{"compound": "aqueous Si(OH)F2-OSiH3 + F⁻ reaction (Si–O cleavage, SiO2 cluster model)", "system": "1 further explicit water, etchant at 1 mol/L, associative path", "method": "LC-ωPBE-D3(BJ)/SMD//B3LYP-D4", "remark": "this method missed its lab check; the change with temperature is unreliable; with so few waters the separated reactants lie too high, so the etchant seems too reactive", "common logarithm of the transition-state theory (TST) rate per bond per second in 1 molar etchant at 80 °C": 0.4}
{"compound": "AlH3(N(CH3)3)(ads) → AlH2(N(CH3)3)(ads) + H(ads) on Ni(111)", "method": "harmonic transition-state theory on optB88-vdW//rev-vdW-DF2", "remark": "the same calculation in rev-vdW-DF2 missed its lab check on barriers; it probably has a faster way to split", "log10 of the forward rate constant in s⁻¹ at 200 °C": 13.0, "log10 of the forward rate constant in s⁻¹ at 300 °C": 13.1, "log10 of the forward rate constant in s⁻¹ at 400 °C": 13.1, "300 °C reverse rate constant per site at unit coverages, log10(k/s⁻¹)": 11.2, "log10 of the reaction probability per incident gas molecule at 300 °C": 0.0}
{"compound": "the reaction Al(C2H5)3F* → Al(C2H5)2F* + C2H5* on Al/Ir-terminated IrAl(110)", "method": "harmonic transition-state theory on RPBE//rev-vdW-DF2", "remark": "a bond is so stretched that an adsorbate may be little more than its pieces", "log10 of the forward rate constant in s⁻¹ at 200 °C": 13.0, "log10 of the forward rate constant in s⁻¹ at 300 °C": 13.1, "log10 of the forward rate constant in s⁻¹ at 400 °C": 13.1}
{"compound": "GaInO4Zn", "space_group": "P2/m, no. 10", "system": "antisite Zn on the In sublattice (Zn_In), Ga and Zn ordered in rows, charge 0, spin 1/2, on the In site with 6 O at a mean 2.19 Å, about C2h symmetry, nucleus: O with 1 Ga at 1.90 Å and 2 In at 2.16 Å, 2.82 Å from the atom with the most spin, mean of 2 alike", "method": "DD-PBE0 on HSE06 geometries", "isotropic hyperfine interaction with the oxygen-17 nucleus [MHz]": 5.77, "¹⁷O dipolar hyperfine coupling T (A∥ = a_iso + 2T) [MHz]": 0.24, "¹⁷O quadrupole coupling constant [MHz]": -2.40, "Voronoi spin population of the atom [electrons]": -0.005}
{"compound": "Si0.5Ge0.5(100)-(2×1), initially with one H on each dimer atom, in which 6.5 H per nm² have been swapped for Br", "system": "simulation cell with a 1.23 nm² cross-section parallel to the surface", "method": "r2SCAN+rVV10", "remark": "one random arrangement of the alloy; this method missed its lab check on level shifts", "ΔV_vac relative to the unmodified surface, referenced to the bulk-like potential in the slab interior [eV]": 1.07}
{"compound": "Ti at the (21-31) twin GB in Ru (hcp)", "system": "sitting substitutionally on Ru positions, solute excess counted as 3.21 solute atoms per nm²", "method": "LAK + Landauer transport", "remark": "the same calculation in r2SCAN missed its lab check on pure metals' clean boundaries; may not be converged", "additional specific resistance due to the solute [fΩ m²]": 0.115, "RA product [fΩ m²]": 0.893, "average probability of electron reflection [%]": 57.5, "areal Landauer conductance [×10¹⁵ S/m²]": 0.6444}
{"compound": "CoAl(110)/w-GaN(0001)/CoAl(110) heterostructure under short-circuit boundary conditions", "system": "idealized single-domain stack with sharp interfaces, film of 8 cation planes, its in-plane lattice imposed on CoAl (CsCl prototype)", "method": "RPBE on r2SCAN+rVV10 geometries", "remark": "not checked against measurements; sensitive to spin", "out-of-plane E-field in the film (negative if depolarizing) [MV/cm]": 4.3}
{"compound": "aqueous conversion of [Co(C2O4)(OH)(H2O)3]⁻ (octahedral, quartet, ligand bound by 2 carboxyl O) to [Co(C2O4)(OH)(H2O)2]⁻ (trigonal bipyramidal, quartet, ligand bound by 2 carboxyl O)", "system": "balanced by liquid water; ligand, in any protonation state: oxalate", "method": "PBE0-D3(BJ)/SMD//B3LYP-D4 with no outer waters", "remark": "not checked against measurements", "standard-state Gibbs free energy change (25 °C) [kJ mol⁻¹]": 0.9}
{"compound": "Co", "space_group": "P63/mmc, no. 194", "system": "(0001) cleavage with Mo replacing Co atoms at the fracture plane, 4.78 Mo atoms/nm² (1 per 4 primitive surface cells), charge-neutral supercell, cleaved between atomic layers 1.98 Å apart", "method": "RPBE on rescaled PBEsol geometries", "remark": "not checked against measurements", "relaxed W_sep (total for the two surfaces) [J/m2]": 3.91}
{"compound": "amorphous Al2O3 capacitor with TaN(001) electrodes and 4.8 excess O atoms per nm²", "system": "Ta atom (bonded to 5 N at 2.04 to 2.31 Å; 2.0 Å from the defect's centre; in the electrode's outer plane) at an O vacancy (2.0 Å into the amorphous Al2O3 from the electrode's outer plane) in a stack", "method": "PBEsol ΔSCF on r2SCAN geometries", "remark": "atoms' shifts narrowly missed their lab check; one small model of the interface; the stack has a lower, rebuilt form; a lower structure may be missing", "XPS binding-energy shift of Ta 4f from the same atom's defect-free value [eV]": -0.65, "Ta 4f initial-state shift referenced to the same atom without the defect [eV]": -0.41, "final-state component of the Ta 4f CLS vs. the same atom in the defect-free cell [eV]": -0.24}
{"compound": "diffusion of the As interstitial or interstitialcy along the Σ7 (321)[-111] symmetric tilt grain boundary in diamond-cubic Si", "system": "charge 0", "method": "DD-PBE0", "remark": "not checked against measurements", "ΔE_seg (reference: same defect in bulk Si, < 0 favors segregation) [eV]": -3.20}
{"compound": "amorphous SiO2 with 4.1 OH per nm²", "system": "reaction AsH3 → AsH2* + H* (with the H going to the surface's O, opening one of the surface's Si-O bonds), 1.45 nm² cell", "method": "r2SCAN+rVV10", "remark": "not checked against measurements; one patch of a glass that a learned potential made; the slab has a lower form", "ΔE_rxn (separated reactants → adsorbed products) [eV]": 0.62}
{"compound": "EtCpH adsorbed on Co/Si-terminated CoSi2(110)", "system": "EtCpH: 1-ethylcyclopentadiene", "method": "detailed balance with unit sticking on optB88-vdW//rev-vdW-DF2", "remark": "the same calculation in rev-vdW-DF2 missed its lab check on binding energies", "log10 of the desorption rate constant in s⁻¹ at 200 °C": 3.2, "log10 of the desorption rate constant in s⁻¹ at 300 °C": 6.1, "log10 of the desorption rate constant in s⁻¹ at 400 °C": 8.2}
{"compound": "CH3N(CH)CCH adsorbed on Al/Co-terminated CoAl(110)", "method": "r2SCAN+rVV10//rev-vdW-DF2", "remark": "the same calculation in rev-vdW-DF2 missed its lab check; the slab's lower magnetic state isn't used", "energy of formation from CH4(g), NH3(g) and H2(g) [eV]": 4.64}
{"compound": "gas-phase reaction Ir(cod)Cp → IrCp + cod", "system": "cod: 1,5-cyclooctadiene", "method": "PBE0-D3(BJ)", "remark": "not checked against measurements", "ΔrH(298 K) [kJ mol⁻¹]": 501.3, "reaction entropy at 298 K and 1 bar [J/(mol K)]": 215}
{"compound": "tetragonal P42/nmc Hf0.5Zr0.5O2 with In and Ta substituting 3.12% and 3.12% of the cations, respectively", "system": "σ = 0, single SQS configuration, Hf15Zr15InTaO64", "method": "DFT (r2SCAN)", "remark": "the same calculation in r2SCAN+rVV10 missed its lab check", "energy relative to the polar orthorhombic Pca2_1 phase [meV per formula unit]": 55.0}
{"compound": "gas-phase dissociative electron attachment e⁻ + TiCpMe2 → TiCpMe⁻ + CH3", "method": "ωB97M-V//ωB97X-D3(BJ)", "remark": "not checked against measurements; a ground state's spin is unsure", "thermodynamic threshold (T = 0 K) [eV]": 2.35}
{"compound": "the aqueous cleavage of the In-O bond of In(OH)2(H2O)-OZn(OH)(H2O)2 (a cluster model of an oxide of In, Ga, Zn or Sn, such as IGZO or ITO) by HF2⁻", "system": "3 further explicit waters, etchant at 1 mol/L, a path on which the metal first binds the new group", "method": "ωB97M-V/C-PCM//B3LYP-D4", "remark": "this method missed its lab check; the metal has fewer neighbors than in many solids, so may react far more easily than its film; the metal may hold too few waters; ωB97M-V's barriers on metals are below measured ones; forms with a further bridge, which can be much lower, were left out", "maximum Gibbs energy rise from the reactants or any minimum to a later transition state at 25 °C [kJ mol⁻¹]": 36.2, "common logarithm of the transition-state theory (TST) rate per bond per second in 1 molar etchant at 25 °C": 6.5}
{"compound": "PtSi", "space_group": "Pnma, no. 62", "system": "Al-for-Si substitution (Al_Si)", "method": "DFT-PBEsol", "remark": "not checked against measurements; the crystal distorts easily, so it may depend on the cell", "formation energy relative to the most stable Al site in the extreme Pt-rich limit, where a native defect has zero formation energy [eV]": 0.00, "formation energy relative to the most stable Al site in the extreme Si-rich limit, where a native defect has zero formation energy [eV]": 0.00, "ΔEf relative to the most stable Al site (midpoint chemical potentials) [eV]": 0.00}
{"compound": "aqueous reaction in which H2O2 combined with HCl oxidizes the silicon–silicon bond of Si(SiH3)(OH)2-SiH3 (a molecular model of silicon)", "system": "3 extra waters included explicitly, relative to the preassociated etchant at 1 M, multistep oxidation path", "method": "PBE0-D3(BJ)/SMD//B3LYP-D4", "remark": "this method missed its lab check; the change with temperature is unreliable", "common logarithm of the transition-state theory (TST) rate per bond per second with 1 molar pre-associated etchant at 80 °C": 0.5}
{"compound": "Si-O bond breaking by H2O in the water-solvated Si(OH)3-OSiF3 cluster model of SiO2", "system": "in neat water with 3 additional explicit waters, associative route", "method": "r2SCAN-D4/SMD//B3LYP-D4", "remark": "this method missed its lab check", "maximum Gibbs energy rise from the reactants or any minimum to a later transition state at 25 °C [kJ mol⁻¹]": 64.8, "log10(k_Eyring/s⁻¹) per bond at 25 °C in pure water": 1.4}
{"compound": "W (110), bare", "system": "reaction Hf(NMe2)4 → Hf(NMe2)3* + NMe2* (Hf(NMe2)4 = tetrakis(dimethylamido)hafnium) at a full inhibitor layer of diethyl sulfide (bound by Et2S → C2H5S* + C2H5*; 2.7 per nm²), less one molecule per cell,, cell footprint 1.48 nm²", "method": "r2SCAN+rVV10", "remark": "not checked against measurements; from a constrained structure, not a true saddle; the inhibitors move aside, over an unknown barrier; the top may be a constrained point on the way into the layer", "transition-state energy relative to the separated reactants [eV]": -0.18, "ΔETS = ETS(with inhibitor) − ETS(without inhibitor), best site on each surface [eV]": 3.40}
{"compound": "reaction Zn(iPr-amd)(C2H5)* → Zn(C2H5)* + iPr-amd* on Cu(111)", "system": "iPr-amd: N,N'-diisopropylacetamidinate", "method": "RPBE//rev-vdW-DF2", "remark": "this method puts whole depositions too far uphill", "ΔE of reaction with adsorbates at infinite separation [eV]": -0.61}
{"compound": "InN", "space_group": "P63mc, no. 186", "system": "(10-10) inversion domain boundary with the IDB* structure, 2% biaxial tensile strain in the plane", "method": "DFT (r2SCAN)", "remark": "not checked against measurements", "planar fault energy [mJ/m²]": 155}
{"compound": "amorphous 1:1:2 indium-gallium-zinc oxide", "system": "O atom (bonded to 4 Zn at 1.95 to 2.14 Å), melt-quench model no. 2, without defects", "method": "DFT (r2SCAN)", "remark": "such values missed their lab check; a learned potential made the glass", "¹⁷O quadrupolar coupling constant C_Q [MHz]": 3.24, "EFG asymmetry parameter η": 0.48}
{"compound": "polar Pca2₁ phase of HfO2 with 6.25 cat.% In and compensating vacancies on 1.56% of O sites", "system": "unstressed, one Hf30In2O63 SQS, uniform polarization inversion, polar → tetragonal → reversed polar", "method": "DFT (r2SCAN)", "remark": "not checked against measurements", "ferroelectric switching barrier [meV per formula unit]": 66.2, "ΔE between final and initial polarization states, E_final − E_initial, with dopants kept on their original sites [meV per formula unit]": -1.3, "spontaneous polarization Ps (half the switched charge along c) [μC/cm2]": 48.5}
{"compound": "gaseous Se(NMe2)", "system": "name: (dimethylamido)selenium", "method": "ωB97M-V//ωB97X-D3(BJ)", "remark": "not checked against measurements", "ionization energy without geometry relaxation [eV]": 7.81, "adiabatic ionization energy (AIE) [eV]": 7.75, "vertical electron affinity [eV]": 0.85, "electron affinity E(optimized neutral) − E(optimized anion) [eV]": 1.40, "anion vertical detachment energy [eV]": 1.73}
{"compound": "TiSi2", "space_group": "Fddd", "system": "Mg migration by the vacancy mechanism, on Si's site, paired with a vacancy of Si, axes a < b < c", "method": "optB86b-vdW on r2SCAN geometries", "remark": "the same calculation in r2SCAN missed its lab check", "activation energy for diffusion with a frozen-in vacancy concentration [eV]": 0.59}
{"compound": "NH2/NH-terminated β-Si3N4(0001) with 6.0 NH2 nm⁻² and 6.0 NH nm⁻²", "system": "surface N atom (bonded to 2 H and Si, and to Hf of the adsorbate; 0.1 Å above the adsorbate-free surface's top heavy atom; one of 3 alike) beside the adsorbed product of the step N-HfCl2(NH2)* + NH3 → N-HfCl(NH2)2* + HCl (earlier: HfCl4 binds at N-H and loses Cl as HCl, then NH3 replaces the grafted group's Cl with NH2, releasing HCl), at a coverage of 0.67/nm²", "method": "r2SCAN on r2SCAN+rVV10 geometries", "remark": "the product may have lower forms", "N Bader charge (ground state) [e]": -1.65, "N Bader charge (core-hole state, incl. hole charge) [e]": -1.45, "full span of initial-state N 1s XPS shifts within the set of like atoms (highest − lowest) [eV]": 0.32}
{"compound": "Ir(111) with adsorbed CH3", "method": "rev-vdW-DF2", "d_min(C–Ir), adsorbate C to surface Ir [Å]": 2.12, "C-H bond length of the adsorbed species [Å]": 1.10}
{"compound": "Hf(NH2) + F⁻ channel of DEA to gaseous HfF(NH2)", "method": "PBE0-D3(BJ)//ωB97X-D3(BJ)", "remark": "not checked against measurements; the spin-orbit correction may lower a closed shell slightly too much", "thermodynamic threshold (T = 0 K) [eV]": 3.49}
{"compound": "amorphous 1:1:4 indium-gallium-zinc oxide", "system": "Zn atom (bonded to 4 O; 3.89 Å from the defect) at an O vacancy (charge +2; the missing O was bonded to 1 In and 3 Zn; nearest metals Zn at 2.0 Å, Zn at 2.3 Å, In at 2.4 Å, Zn at 2.6 Å and Zn at 3.3 Å)", "method": "LAK on r2SCAN geometries", "remark": "such values missed their lab check; a learned potential made the glass", "C_Q(⁶⁷Zn) [MHz]": 18.7}